Pt₂GeSi, (100)-oriented film, about 7 Å thick (on the ordered crystal's own axes), with Pb for the outermost Ge by PBE => work function 4.36 eV
Cu, (111)-oriented film, about 8 Å thick, with Fe for the outermost Cu by PBE => work function 5.13 eV
1T-TiSe₂, 2D slab, 2 layers by PBE+D3(BJ) => work function 5.35 eV
WSe₂, niobium dopant on a tungsten site (Nb_W) in a sheet, 11.1% Nb by PBE => work function 5.28 eV
Heusler VMn2Al in Fm-3m, (110) surface, 4.1 Å film by r2SCAN (remark: doubtful) => work function 4.51 eV
RuNiGe2 in P21, (100) surface, 9.5 Å film by PBE+rVV10L => work function 4.47 eV
TiSi, (010)-oriented film, about 9 Å thick, with C for the outermost Si by r2SCAN => work function 2.81 eV
rhombohedral GaAl(10-10) surface in R-3m, 10.0 Å film by RPBE => work function 3.85 eV
trigonal Mo₂C(11-20) surface in P-3m1, 7.7 Å film by PBEsol => work function 4.10 eV; vs measured: Mo2C (phase not stated): work function 4.74 eV
monoclinic TaWMo₂S₈ in Cm, 2D slab, 1 layer by rev-vdW-DF2 => work function 5.94 eV
orthorhombic PdNiSi₂(0 1 0) surface in Pmc2₁, 17.8 Å film by PBEsol => work function 4.38 eV
Te, (0001) film, about 12 Å thick, with S for the outermost Te by PW91 (remark: doubtful) => work function 6.24 eV
rock-salt InN in Fm-3m, (001) surface, 9.3 Å film by rev-vdW-DF2 (remark: doubtful) => work function 4.48 eV
monoclinic CdFeBr₄ in C2/m, 2D slab, 2 layers by LDA => work function 5.30 eV
trigonal TiSSe in P3m1, 2D slab, 3 layers by LDA => work function 5.84 eV
hexagonal VSi₂(0001) surface, 4.2 Å film by LDA => work function 4.57 eV; vs measured: VSi2 (P6222): work function 3.2 eV (298 K)
tetragonal Nb₃B₂(1 0 0) surface in P4/mbm, 9.2 Å film by PBE => work function 3.47 eV; vs measured: Nb3B2 (P4/mbm): work function 3.37 eV (298 K)
Co3Se4 in C2/m, (001) surface, 10.7 Å film by PBE => work function 5.01 eV
orthorhombic Ni₂InBi(1 0 0) surface in Pmn2₁, 8.0 Å film by r2SCAN => work function 4.24 eV
CrMn2O6, V substituting for Cr in a sheet, 1 in 4 by PBE => work function 6.99 eV
hexagonal TiPdGe(10-10) surface in P-62m, 13.2 Å film by PBEsol => work function 4.41 eV
hexagonal Ti₂Ga(10-10) surface in P6₃/mmc, 15.5 Å film by rVV10 => work function 4.08 eV
trigonal Ag₂F(10-10) surface in P-3m1, 10.0 Å film by LDA => work function 5.23 eV
monoclinic Ni₃Al₂Sb₂(0 1 0) surface in Cm, 3.9 Å film by PBE => work function 4.47 eV
GeSb₂Se₄, neutral missing selenium atom (V_Se) (site 3 of 4) in a sheet, 28-atom cell by rev-vdW-DF2 (remark: doubtful) => work function 4.90 eV
hexagonal HfNbC₂(11-20) surface in P-6m2, 4.8 Å film by PBEsol => work function 3.77 eV
tetragonal SrSnP(1 0 0) surface in P4/nmm, 6.5 Å film by r2SCAN => work function 3.32 eV
tetragonal SrPtGe₃(1 0 0) surface in I4mm, 4.5 Å film by PBEsol => work function 4.05 eV
NaMoO2 in R-3m, (11-20) surface, 4.2 Å film by PBEsol => work function 2.45 eV
L11 CoPt(11-20) surface, 6.7 Å film by PBEsol => work function 4.89 eV
Ga₂SeS, neutral gallium antisite on the selenium site (Ga_Se) in a sheet, 32-atom cell by PBEsol (remark: doubtful) => work function 5.16 eV
trigonal Nb₂CN(11-20) surface in P3m1, 9.9 Å film by PBE => work function 3.83 eV